| Crystal | Symmetry | System | Theory | Remark | Result |
|---|---|---|---|---|---|
| clean (110)-oriented RuAl surface | - | O atom (bonded to O, and to Ru of the surface; one of 2 alike) of intact adsorbed O2, coverage 1.00 per nm² | PBEsol ΔSCF on r2SCAN+rVV10 geometries | not checked against measurements; at best metastable, as a reacted form is lower | core-level O 1s binding-energy shift (relative to O bonded to 2 H in gaseous H2O, after adding the adsorbate-free surface's work function) -3.95 eV |
| pristine iridium (111) substrate | - | O atom (bonded to H and C, and to Ir of the surface; donating an H bond to O) of intact adsorbed acetylacetone (enol), coverage 0.98 per nm² | PBEsol ΔSCF on r2SCAN+rVV10 geometries | not checked against measurements | core-level O 1s binding-energy shift (relative to O bonded to H and C in gaseous Hacac, after adding the adsorbate-free surface's work function) -0.93 eV |
| (0001) face of ruthenium with 25% of its hcp hollows filled by oxygen in a 2×2 superstructure | - | O atom (bonded to H and C; donating an H bond to O) of intact adsorbed CF3COOH, coverage 0.99 per nm² | r2SCAN ΔSCF on r2SCAN+rVV10 geometries | not checked against measurements | core-level O 1s binding-energy shift (relative to O bonded to H and C in gaseous CF3COOH, after adding the adsorbate-free surface's work function) -2.88 eV; initial-state part of the O 1s shift (relative to O bonded to H and C in gaseous CF3COOH, after adding the adsorbate-free surface's work function) 0.11 eV; final-state (screening) part of the O 1s shift (relative to O bonded to H and C in gaseous CF3COOH, after adding the adsorbate-free surface's work function) -2.99 eV |
| SiO2-capped Si0.75Ge0.25(001) pseudomorphically strained to silicon | - | O atom (bonded to 2 Si at 1.64 to 1.65 Å with an angle of 152°; 1.5 Å from the defect's centre; 1.0 Å into the amorphous SiO2 from the interface) at a Ge vacancy (charge 0; 0.5 Å into the Si0.75Ge0.25 from the interface) in a stack | HSE06 ΔSCF | atoms' shifts narrowly missed their lab check; one small model of the interface; the alloy is an ordered stand-in; atoms move off their sites | core-level O 1s binding-energy shift (relative to the same atom without the defect) 0.22 eV |
| am-In2O3 | - | O atom (neighbours In at 2.08 Å (which has 5 O), In at 2.15 Å (6 O), In at 2.15 Å (6 O); 3.3 Å from the defect) at an O vacancy holding one H (charge +1; as H on metal; the missing O was bonded to 3 In; nearest metals In at 2.3 Å, In at 2.7 Å, In at 2.8 Å, In at 2.8 Å and In at 3.6 Å) | HSE06 ΔSCF on r2SCAN geometries | not checked against measurements; a learned potential made the glass; without the cell's charged background, about 0.2 eV higher per unit of positive charge | core-level O 1s binding-energy shift (relative to its element's mean in the defect-free film) -0.42 eV |
| monoclinic InGaZnO4 | P2/m, No. 10 | pair made of a Zn monovacancy and a substitutional Al impurity at the Ga site, Ga and Zn ordered in rows, charge -2, atom: O with 1 Al at 1.76 Å, 1 Ga at 1.83 Å and 1 Zn at 2.14 Å, 1.8 Å from the defect | HSE06 ΔSCF on r2SCAN geometries | such values missed their lab check | core-level O 1s binding-energy shift (relative to the same site in the perfect crystal) -1.53 eV; core-level O 1s binding-energy shift (relative to the mean over O's sites in the perfect crystal) -1.26 eV |
| amorphous In-Zn-O with In:Zn = 1:3 | - | O atom (neighbours Zn at 1.95 Å (which has 4 O), Zn at 2.00 Å (4 O), Zn at 2.02 Å (4 O), Zn at 2.12 Å (3 O); 3.7 Å from the defect) at an O vacancy (charge 0; the missing O was bonded to 2 In and 2 Zn; nearest metals In at 1.4 Å, Zn at 2.1 Å, In at 2.7 Å, Zn at 3.2 Å and Zn at 3.3 Å) | r2SCAN ΔSCF | not checked against measurements; a learned potential made the glass; includes a lasting rearrangement of the glass | core-level O 1s binding-energy shift (relative to its element's mean in the defect-free film) 0.15 eV |
| pristine copper (111) substrate | - | O atom (bonded to Ru) of intact adsorbed RuO4, coverage 1.14 per nm² | RPBE ΔSCF on r2SCAN+rVV10 geometries | not checked against measurements; a charge-transfer final state, so the main line may lie higher | core-level O 1s binding-energy shift (relative to O bonded to Ru in gaseous RuO4, after adding the adsorbate-free surface's work function) -4.87 eV |